DFT results

| formula | symmetry | system | functional | remark | result |
|---|---|---|---|---|---|
| Al$_2$InAs$_3$ | Cmc2$_1$ | - | HSE | - | computed E$_{gap}$ 2.0 eV |
| Ta$_3$VRh$_2$ | Fmm2 | - | GGA-PBEsol | without LO-TO splitting | ω$_{max}$(Γ) 336 cm⁻¹ |
| Fe$_3$Ni | R-3m | - | WC | - | net magnetic moment μ 2.1 μB per atom |
| Rb$_3$RuH$_6$ | Fm-3m | external pressure of 3 GPa | MACE-MPA-0 (machine-learned potential) | - | volume per atom 15 Å³ per atom |
| TiVN$_2$ | C2/m | uniaxially strained by +1.5% along [001], zero transverse strain | CHGNet 0.3.0 (machine-learned potential) | - | strain energy 1.713 meV/atom; uniaxial stress (tension positive) 3.815 GPa |
| Co$_8$NiAg | P3m1 | - | OFR2 | doubtful: it includes the strain energy of another functional's geometry | formation energy per atom 0.1 eV/atom |
| Co5Al6 | Immm | +0.8% uniaxial strain along [100] | HSE | - | volume per atom 12 Å³ per atom |
| Na$_2$Sb$_2$TeSe$_3$ | P1 | - | HSE | - | ρ$_{calc}$ 4.693 g cm⁻³; nearest-neighbor distance averaged over all atoms 2.718 Å; lattice constant a 6.048 Å; cell length b 6.273 Å; c 7.358 Å; average Na-site bond length (6 nearest neighbors) 3.127 Å |